Simulation summary

Task: estimate the LAK on r²SCAN geometries result for a Zn atom (bonded to 4 O; to 5 O without the defect; 2.98 Å from the defect) at interstitial H (charge -1; as H on metal; nearest metals Zn at 1.7 Å, In at 1.9 Å, Zn at 3.0 Å, Ga at 3.3 Å and Ga at 3.5 Å) in a-InGaZnO4 at a low density of 5.53 g/cm³ (remark: such values missed their lab check; a learned potential made the glass; usually not the lowest form at this charge; the sign means little, as η is near 1).
Answer: QCC C_Q for Zn-67 19.1 MHz

Task: estimate the LAK on r²SCAN geometries result for a Zn atom (bonded to 5 O; 3.77 Å from the defect) at an O vacancy holding one H (charge -1; as H on metal; the missing O was bonded to 1 Ga and 2 Zn; nearest metals Zn at 1.6 Å, Zn at 1.7 Å, Zn at 2.1 Å, Zn at 2.2 Å and Zn at 3.3 Å) in a-InGaZnO (In:Ga:Zn = 1:1:4) (remark: such values missed their lab check; a learned potential made the glass; it may ionize in a larger cell; metals trap two of the electrons, and in HSE06 such forms are almost never as stable as charge +1; includes a lasting rearrangement of the glass).
Answer: QCC C_Q for Zn-67 19.6 MHz

Task: estimate the HSE06 on r²SCAN geometries result for a Zn atom (bonded to 3 O; to 4 O without the defect; 2.52 Å from the defect) at an O vacancy (charge +2; the missing O was bonded to 4 Zn; nearest metals Zn at 2.4 Å, Zn at 2.5 Å, Zn at 2.6 Å, Zn at 2.6 Å and Zn at 3.3 Å) in indium zinc oxide (amorphous, 1 In per 3 Zn) (remark: such values missed their lab check; a learned potential made the glass; includes a lasting rearrangement of the glass).
Answer: QCC C_Q for Zn-67 54.3 MHz

Q: What does HSE06 on r²SCAN geometries give for a Zn atom (bonded to 5 O; 3.87 Å from the defect) at an O vacancy (charge +2; the missing O was bonded to 1 In, 1 Ga and 1 Zn; nearest metals Zn at 1.7 Å, Ga at 2.0 Å, In at 2.3 Å, Ga at 2.6 Å and Ga at 2.8 Å) in a-InGaZnO (In:Ga:Zn = 1:3:2) (remark: such values missed their lab check; a learned potential made the glass)?
A: The QCC C_Q for Zn-67 is -21.5 MHz.

Q: What does r2SCAN give for a Zn atom (bonded to 4 O; 3.66 Å from the defect) at interstitial H (charge +1; as a hydroxyl; nearest metals Zn at 2.4 Å, Zn at 2.5 Å, Zn at 2.7 Å, Ga at 2.9 Å and In at 2.9 Å) in a-InGaZnO (In:Ga:Zn = 1:3:6) (remark: such values missed their lab check; a learned potential made the glass)?
A: The QCC C_Q for Zn-67 is 38.0 MHz and the asymmetry η_Q of the quadrupole coupling tensor is 0.51.

Q: What does HSE06 on r²SCAN geometries give for a Zn atom (bonded to 4 O at 1.93 to 2.05 Å) in a-InGaZnO (In:Ga:Zn = 2:1:2) (pristine structure from quench run 1) (remark: such values missed their lab check; a learned potential made the glass)?
A: The QCC C_Q for Zn-67 is -22.1 MHz.

Task: estimate the LAK on r²SCAN geometries result for a Zn atom (bonded to 4 O at 1.91 to 2.07 Å) in a-InGaZnO (In:Ga:Zn = 1:1:2) (pristine structure from quench run 2) (remark: such values missed their lab check; a learned potential made the glass).
Answer: QCC C_Q for Zn-67 21.6 MHz